Computed values

compound; space group; system; experimental value; functional; remark; static dielectric constant
orthorhombic TiGeO4; Pmma, orthorhombic; 2 + 2 superlattice; -; DFT (PBEsol); -; 20
trigonal Mo2S2TeSe; P3m1, trigonal; 1 + 1 superlattice; -; PBE+D3(BJ); doubtful; 16
TiO2 (anatase); -; -; static permittivity = 31 (anatase, average over directions); DFT (PBE); -; 59